At the r2SCAN molecular dynamics level, the recoil ejection of F from the surface of fluorinated MgO(111), with 13.1 bridging F per nm² (single trajectory, topmost F bonded to 3 Mg atoms of the slab and given 9.176 eV of kinetic energy along the outward normal, 0.91 nm² supercell, T = 0 K) (remark: the fragment may still share charge with the slab where its flight was stopped) shows a gain in potential energy (at 5.68 fs) of 1.00 eV, a gain in potential energy (at 11.91 fs) of 2.81 eV, a gain in potential energy (at 17.83 fs) of 4.20 eV, a gain in potential energy (at 26.1 fs) of 5.55 eV, a gain in potential energy (at 35.95 fs) of 6.61 eV and a gain in potential energy (at 45.47 fs) of 7.06 eV.